Formula  System  Functional  Remark  Transition level above valence band of amorphous HfO2 (+5/+2) [eV]
missing O atom with N added, near the boundary of amorphous HfO₂ on amorphous SiO₂  distance from interface 1 into the amorphous HfO₂: 1.2 Å  r²SCAN  one site in one model; the passivant doesn't stay bonded at the defect; includes a wider rearrangement of the stack; an unsure charge correction; the same calculation in HSE06 missed its lab check  0.84